Crystal; Space group; System; Method; Remark; Result
amorphous Al2O3 with 7.2 OH per nm²; -; Ge atom (bonded to 4 Cl, and to O of the surface) of intact adsorbed GeCl4, coverage 0.90 per nm²; r2SCAN on r2SCAN+rVV10 geometries; "one small patch, and a learned potential made the glass; the surface is metastable, as it has a lower form; a bond of the surface opens"; "net Bader charge of the germanium atom in the ground state 2.01 e; net Bader charge of the core-ionized germanium atom, core-hole charge included 2.01 e; screening electrons gained by the adsorbate with the core hole (Bader count, which overstates charge transfer) 0.21"
Ge; -; As_Ge–Oᵢ complex, defect charge +1, lattice constants taken from experiment; r2SCAN; -; "Ge QTAIM charge (single atom, 3.7 Å from the defect centre, lower-valued of 2 site types there) 0.02 e; q_Bader(Ge) for one atom 3.7 Å from the defect center (higher of 2 distinct values at this distance) 0.11 e; Bader charge of one Ge atom 3.9 Å from the defect center 0.02 e; Bader charge of one Ge atom 4.0 Å from the defect center -0.01 e; Bader charge of one Ge atom 4.3 Å from the defect center 0.00 e; Bader charge of one Ge atom 4.7 Å from the defect center 0.00 e"
rutile GeO2; P42/mnm; N on O's site next to interstitial H, charge 0; r2SCAN; -; "Bader charge of one Ge atom 2.0 Å from the defect center 2.53 e; mean Bader charge per atom for 2 Ge atoms lying 2.1 Å from the defect center 2.52 e; mean Bader charge per atom for 2 O atoms lying 2.3 Å from the defect center -1.30 e; mean Bader charge per atom for 2 O atoms lying 2.4 Å from the defect center -1.30 e; Bader charge of one O atom 2.5 Å from the defect center -1.30 e; Bader charge of one O atom 2.6 Å from the defect center -1.29 e"
GaN; F4̄3m, no. 216; germanium replacing gallium at the intrinsic stacking fault on the (111) plane, defect charge of +1; r2SCAN; -; "Bader charge of Ge at the site nearest the fault plane 2.07 e; d_min(Ge–X) at the site nearest the fault plane, X = any neighboring atom 1.882 Å; germanium Bader net charge away from the fault (bulk-like site) 2.05 e; nearest-neighbor distance of Ge far from the fault 1.883 Å"
low quartz (SiO₂); -; Ge_Si–Hᵢ complex, charge +1, atom: Ge with 4 O at 1.70 to 1.89 Å, part of the defect; r2SCAN; -; net Bader charge on Ge in the ground state 2.56 e
added Ge atom in a-W₂N; -; seeded in the largest open-volume sites and relaxed, site-averaged; r2SCAN; a learned potential made the glass; "Bader charge of Ge at rest -0.14 e; Bader atomic volume of Ge in the relaxed resting position 15.7 Å3; magnetic moment of Ge at rest (not at a saddle point) 0.0 Bohr magnetons; minimum interatomic distance to Ge at its resting site 2.28 Å"
4H-SiC; -; Ge_Si–O_C complex, 4H polytype, charge 0, on the Si site with 4 C at 1.89 to 1.90 Å and the C site with 4 Si at 1.89 Å, atom: Ge with 3 C at 1.96 to 2.07 Å and 1 O at 2.45 Å, part of the defect; r2SCAN; -; net Bader charge on Ge in the ground state 1.04 e
bare C54-TiSi2(001); -; Ge atom (bonded to 4 H, and to 2 Si and 2 Ti of the surface) of intact adsorbed GeH4, coverage 0.64 per nm²; r2SCAN on r2SCAN+rVV10 geometries; "the thin slab distorts; the surface is metastable, as it has a lower form; partly dissociated, with a bond stretched by over 18%; at best metastable, as a reacted form is lower"; "net Bader charge of the germanium atom in the ground state 0.96 e; net Bader charge of the core-ionized germanium atom, core-hole charge included 0.83 e; screening electrons gained by the adsorbate with the core hole (Bader count, which overstates charge transfer) 0.87"
Al; Fm3̄m, no. 225; brittle cleavage along a (111) sheet of Ge solutes occupying Al lattice sites, 3.63 Ge atoms/nm² (1 per 4 primitive surface cells), charge-neutral supercell, cleaved between atomic layers 2.30 Å apart, Ge on the relaxed cleavage surface; r2SCAN; -; "net Bader charge of germanium -1.12 e; minimum Ge-Al distance 2.82 Å; height of germanium relative to the outermost substrate atom 0.05 Å"
AlN; -; Ge_Al–v_Al complex, charge -2, atom: Ge with 4 N at 1.79 to 1.92 Å, part of the defect; r2SCAN; -; net Bader charge on Ge in the ground state 2.02 e
bare Si₀.₅Ge₀.₅(100) in the p(2×2) buckled-dimer reconstruction; -; "surface Ge atom (bonded to 3 Si, and to C of the adsorbate; 0.5 Å below the adsorbate-free surface's top heavy atom) beside intact adsorbed hexafluoroacetylacetone (enol), 0.82 nm⁻² coverage"; r2SCAN on r2SCAN+rVV10 geometries; one random arrangement of the alloy; "net Bader charge of the germanium atom in the ground state 0.05 e; net Bader charge of the core-ionized germanium atom, core-hole charge included -0.58 e"
ScAl₃; Pm3̄m, no. 221; Ge substituting for Al at the (111) superlattice intrinsic stacking fault (SISF), one half-crystal displaced by 1/3[1̄1̄2] relative to the other; r2SCAN; -; "Bader charge of Ge at the site nearest the fault plane -1.73 e; d_min(Ge–X) at the site nearest the fault plane, X = any neighboring atom 2.687 Å; germanium Bader net charge away from the fault (bulk-like site) -1.44 e; nearest-neighbor distance of Ge far from the fault 2.838 Å; defect relaxation volume away from the fault, in the bulk-like region -0.8 Å3"
Au; Fm3̄m, no. 225; germanium on the gold sublattice at the γ_us configuration for (111) slip by 1/6[112̄]; r2SCAN; -; "Bader charge of Ge at the site nearest the fault plane 0.50 e; d_min(Ge–X) at the site nearest the fault plane, X = any neighboring atom 2.809 Å; germanium Bader net charge away from the fault (bulk-like site) 0.50 e; nearest-neighbor distance of Ge far from the fault 2.91 Å; defect relaxation volume away from the fault, in the bulk-like region 0.8 Å3"
monoclinic ZrO₂; P2₁/c, no. 14; Ge_Zr–v_O complex, charge +2, on the O site with 3 Zr at 2.05 to 2.16 Å, atom: Ge with 5 O at 1.81 to 2.23 Å, part of the defect; r2SCAN; -; net Bader charge on Ge in the ground state 2.46 e
MgO; -; Ge_Mg defect, charge 0, atom: Ge with 6 O at 2.23 to 2.24 Å, part of the defect; r2SCAN; -; net Bader charge on Ge in the ground state 1.22 e
GaAs; F-43m; Ge on As's site at the extrinsic stacking fault on (111), charge -1; r2SCAN (VASP); -; "Bader charge of Ge at the site nearest the fault plane -0.4 e; distance from Ge on the site closest to the fault plane to its nearest Ga neighbor 2.397 Å; off-site shift Δr(Ge) at the site closest to the fault 0.00 Å; germanium Bader net charge away from the fault (bulk-like site) -0.4 e; shortest Ge–Ga bond length far from the fault 2.397 Å; off-center displacement of Ge far from the fault 0.00 Å"
Si; Fd3̄m, no. 227; brittle cleavage along a (111) sheet of Ge solutes occupying Si lattice sites, 1 Ge per 4 primitive in-plane unit cells (planar density 1.95 × 10¹⁴ cm⁻²), electrically neutral cell, fracture plane between layers 2.36 Å apart, Ge inside the crystal before fracture; r2SCAN; -; "net Bader charge of germanium -0.42 e; minimum Ge-Si distance 2.386 Å; elongation along the sheet normal 0.02 Å"
InP; F-43m; Ge on P's site at the antiphase boundary on (110), after sliding sideways from the ideal structure, charge -1; r2SCAN; -; "Bader charge of Ge at the site nearest the fault plane -0.23 e; d_min(Ge–X) at the site nearest the fault plane, X = any neighboring atom 2.347 Å; germanium Bader net charge away from the fault (bulk-like site) -0.58 e; nearest-neighbor distance of Ge far from the fault 2.559 Å"
Ru; P6₃/mmc, no. 194; germanium on the ruthenium sublattice at the γ_us configuration for (0001) slip by 1/3[11̄00]; r2SCAN; -; "Bader charge of Ge at the site nearest the fault plane 0.14 e; d_min(Ge–X) at the site nearest the fault plane, X = any neighboring atom 2.62 Å; germanium Bader net charge away from the fault (bulk-like site) 0.18 e; nearest-neighbor distance of Ge far from the fault 2.663 Å; defect relaxation volume away from the fault, in the bulk-like region 0.8 Å3"
A-La₂O₃; -; Ge_La defect, charge -1, atom: Ge with 3 O at 1.91 to 2.08 Å, part of the defect; r2SCAN; -; net Bader charge on Ge in the ground state 1.23 e
added Ge atom in a-Al₂O₃; -; net charge +2, mean of the cells; r2SCAN; a learned potential made the glass; "Bader charge of Ge at the start of migration 1.31 e; total magnetization at the starting point of the migration path 0 Bohr magnetons; shortest interatomic distance to Ge in the initial state of migration 1.86 Å; glass strain energy at the initial minimum of the migration path 4.46 eV"
added Ge atom in a-SiO₂; -; charge +2 e, most stable site in each amorphous cell, cell-averaged; r2SCAN; a learned potential made the glass; "Q_B(Ge) 1.43 e; net spin moment 0 Bohr magnetons"
amorphous TaN with one Ta atom replaced by Ge; -; mean across local environments, one per site; r2SCAN; a learned potential made the glass; "Q_B(Ge) 0.57 e; Bader volume of Ge 13.8 Å3; local magnetic moment of Ge 0.0 Bohr magnetons; distance from Ge to its nearest neighbor 1.97 Å"
Pt; Fm3̄m, no. 225; germanium replacing platinum at the intrinsic stacking fault on the (111) plane; r2SCAN; -; "Bader charge of Ge at the site nearest the fault plane 0.83 e; d_min(Ge–X) at the site nearest the fault plane, X = any neighboring atom 2.691 Å; germanium Bader net charge away from the fault (bulk-like site) 0.83 e; nearest-neighbor distance of Ge far from the fault 2.752 Å; defect relaxation volume away from the fault, in the bulk-like region -0.7 Å3"